Computed values

A Zn atom (bonded to 4 O; 3.69 Å from the defect) at interstitial H (charge -1; as H on metal; nearest metals Ga at 1.5 Å, Ga at 2.6 Å, Zn at 2.9 Å, Zn at 3.0 Å and Ga at 3.1 Å) in amorphous Ga-Zn oxide (Ga:Zn = 1:2) was studied in DFT-r2SCAN (remark: such values missed their lab check; a learned potential made the glass; usually not the lowest form at this charge; includes a lasting rearrangement of the glass; the sign means little, as η is near 1), where its QCC C_Q for Zn-67 equals -16.7 MHz and its EFG asymmetry parameter η equals 0.97.
the reaction Ni(CH2CHCH2)(Cp)* → Ni(CH2CHCH2)* + (Cp)* on Ni/Si-terminated NiSi(111) precovered with 3.5 CH3 per nm² (periodic surface cell of 1.16 square nanometres) was studied in harmonic transition-state theory on RPBE//rev-vdW-DF2 (remark: the barrier may be far too high, as the path may not begin at the reactant's lowest pose; the layer rearranges into a higher form than its reference, and a lower one may exist; may be too fast, as any rise to the separated fragments isn't counted), where its log10 γ (reaction probability per gas-phase collision with the surface, no blocking by the layer, 300 °C) equals -21.2.
Within DFT-HSE06, the complex formed by a Ca-for-Zr substitution and an O vacancy (CaZr–VO) in monoclinic zirconium(IV) oxide (charge -1, spin 1/2, on the O site with 3 Zr at a mean 2.09 Å, about C1 symmetry, nucleus: Zr with 6 O at 2.04 to 2.26 Å, with the most spin) (remark: hardly checked against measurements for such a metal; much of the isotropic part may be the PAW potential's error; the isotropic part is numerically unsure by about 3 MHz; the orbital term is left out, and may be large; the isotropic part lacks core polarization) is found to have an A(⁹¹Zr) principal value (smallest in magnitude) of -71.1 MHz, a zirconium-91 principal hyperfine coupling (intermediate in magnitude) of -82.7 MHz and a ⁹¹Zr hyperfine interaction tensor eigenvalue of greatest magnitude of -125 MHz.
Within RPBE, bulk diffusion of Sb in Rh (remark: the same calculation in r2SCAN missed its lab check) is found to have a Sb–V pair migration energy (Rh sites) of 1.81 eV.
Within HSE06 ΔSCF on r²SCAN geometries, N on P's site next to Zn on Ga's site in zinc-blende GaP [F-43m] (charge -1, atom: N with 3 Ga at 2.01 Å and 1 Zn at 2.13 Å, part of the defect) (remark: such values missed their lab check; one k-point can split like atoms by about 0.3 eV) is found to have a N 1s core-level binding energy shift relative to substitutional N on the P site in charge state 0 of -0.67 eV.
Within DFT-r2SCAN, a Zn atom (bonded to 4 O; 3.96 Å from the defect) at an O vacancy (charge +2; the missing O was bonded to 2 Ga and 1 Zn; nearest metals Zn at 2.2 Å, Ga at 2.7 Å, Ga at 3.3 Å, Ga at 3.5 Å and Zn at 3.5 Å) in amorphous Ga-Zn oxide (Ga:Zn = 2:1) (remark: such values missed their lab check; a learned potential made the glass; the sign means little, as η is near 1) is found to have a QCC C_Q for Zn-67 of 29.3 MHz and an EFG asymmetry parameter η of 0.94.
Within PBE0-D3(BJ) on r²SCAN+rVV10 geometries, the reaction Ge-O + HCl → Ge-Cl + H-O of one molecule with one Ge-O bond in GeO2 in non-crystalline form (arithmetic mean across 3 typical bonds) (remark: the same calculation in r2SCAN+rVV10 missed its lab check on reaction energies; a learned potential made the glass; at some sites the attacked bond doesn't fully break) is found to have an E(product) − E(empty glass) − E(free molecule) of 0.52 eV.
N on C's site next to P on Si's site in 4H-SiC [P63mc] (4H polytype, charge 0, Cs symmetry, local vibrational mode: the highest of 3, mostly of atoms other than the defect's P and N, in a phonon gap) was studied in PBEsol at r²SCAN's lattice (remark: its lab check passed, but had no case like this), where its harmonic wavenumber ν̃ equals 692 cm-1.
Within DFT-r2SCAN, a Ga atom (bonded to 6 O; to 5 O without the defect; 3.26 Å from the defect) at an O vacancy (charge +2; the missing O was bonded to 2 Ga and 1 Zn; nearest metals Zn at 1.6 Å, Ga at 2.2 Å, Ga at 2.6 Å, Zn at 3.2 Å and Ga at 3.3 Å) in amorphous Ga-Zn oxide (Ga:Zn = 1:1) (remark: such values missed their lab check; a learned potential made the glass; includes a lasting rearrangement of the glass) is found to have a ⁷¹Ga C_Q of 20.8 MHz and an EFG asymmetry parameter η of 0.48.
CH3CH2I adsorbed on the (110) face of molybdenum already covered with 2.3 cyclopentadienyl ligands per square nanometer (periodic surface cell of 1.75 square nanometres) was studied in r²SCAN+rVV10//rev-vdW-DF2 (remark: the same calculation in rev-vdW-DF2 missed its lab check on clean surfaces; the clean surface's cell may differ in width), where its adsorption energy difference from the bare surface (positive if weaker) equals 0.12 eV.
Within r²SCAN+rVV10 with HSE06 band edges, Rh on Ga's site in zinc-blende GaSb [F-43m] (in the growth that favours it most, with chemical potentials relative to the elements of -1.27 eV for Rh and -0.26 eV for Ga) (remark: an unsure finite-size correction; a lower state may be missing; not checked against measurements) is found to have a formation energy in the 0 charge state with the Fermi level at the valence band maximum of 2.30 eV and a formation energy for EF in the middle of the band gap of 2.30 eV.
monoclinic Hf0.5Zr0.5O2, space group P21/c, with Mg on 3.12% and Ta on 6.25% of cation sites (unstressed, disorder represented by a single Zr15Hf14Ta2MgO64 quasirandom cell) was studied in r²SCAN+rVV10, where its mean Bader charge on Ta atoms equals 3.04 e, its mean Bader charge on Hf atoms equals 2.72 e, its mean Bader charge on Zr atoms equals 2.68 e, its mean Bader charge on Mg atoms equals 1.78 e and its mean Bader charge on O atoms equals -1.35 e.